Calculated properties

SnBiSbTe<sub>4</sub> (R3m, #160), two-dimensional structure, 1 ML by MACE-MPA-0 (machine-learned potential) (remark: doubtful: it includes the strain energy of another functional's geometry) => ΔE<sub>f</sub> -0.24 eV atom⁻¹